Q: What does r²SCAN give for orthorhombic InWO4 (Pnma, no. 62)?
A: The compression modulus is 18 GPa.

Task: estimate the HSE06 result for AgTcO4 (I41/amd).
Answer: calculated minimum direct band gap 3.15 eV and calculated E_g^SOC 3.07 eV

Q: What does r²SCAN give for tetragonal Pd5InAs(100) surface (P4/mmm, no. 123)?
A: The E_surf is 1.38 J m⁻².

Task: estimate the HSE06 with spin-orbit coupling where it matters, averaged at 300 K, over all directions result for trigonal Cd(ClO4)2 (P-3m1, no. 164).
Answer: average hole effective mass (HSE06) 10.10 mₑ

Task: estimate the r²SCAN+rVV10 result for hexagonal TmZr2Te3 (P-62m, no. 189).
Answer: volume 25.1 Å3/atom

Q: What does Boltzmann equation in PET-MAD, on a structure that the potential relaxed and DFT didn't give for orthorhombic ordered SnSe0.5S0.5 (Pmc21, no. 26) (temperature: 300)?
A: The orientationally averaged κ_ph at T = 300 K from the BTE with MLIP force constants is 1.95 W m-1 K-1, the BTE-calculated κ_latt in the direction of easiest heat flow at 300 K (ML interatomic potential) is 3.55 W m-1 K-1, the κ_L along the lowest-κ direction at 300 K (MLIP, BTE) is 0.81 W m-1 K-1, the highest-to-lowest directional ratio of lattice thermal conductivity κ_l at 300 K obtained by solving the BTE with a machine learning potential (MLP) is 4.36, the mean phonon thermal conductivity κ_ph at 300 K for isotopically pure material (Boltzmann transport, machine-learned force field) is 1.99 W m-1 K-1 and the avg. phonon linewidth/frequency (300 K, BTE, ML potential) is 2.01 %.

Q: What does Meep, on r²SCAN give for tetragonal Nb8W6O7 (P4/mmm, no. 123)?
A: The wire-grid polarisation extinction ratio for 365 nm light is 28.0 dB and the transmittance of the wire-grid polariser at a wavelength of 365 nm is 65 %.

Q: What does r²SCAN give for LiCu2Mn6Te9 (Pmmn)?
A: The volume is 29.1 Å3/atom.

Task: estimate the r²SCAN+rVV10 result for tetragonal Li6Cd5SnSb4 (I-4, no. 82) (species: H2O O2).
Answer: exothermicity of the H2O uptake reaction 2.01 eV per molecule, H2O uptake by weight in the first reaction step 1.2 %, exothermicity of the O2 uptake reaction 8.84 eV per molecule and O2 uptake by weight in the first reaction step 1.3 %

Task: estimate the HSE06, with r²SCAN's spin-orbit correction result for hexagonal RbNbS2 (P-6m2, no. 187) (wavelength: 850, thickness: 1500, diameter: 20, bias: 2, gap: HSE06, bands: hse06).
Answer: calculated photodiode E_g 1.03 eV

Task: estimate the r²SCANh result for tetragonal LiZn2Ga5P8H4 (I-4m2, no. 119).
Answer: high-frequency dielectric constant 7.80, frequency of the lowest Γ-point optical mode 44 cm-1 and ω_max(Γ) with LO–TO splitting 2523 cm-1

Task: estimate the r²SCAN result for tetragonal ScZrNi4B4C2(001) surface (P4mm, no. 99) (non-spin-polarized).
Answer: E_surf 2.02 J m⁻²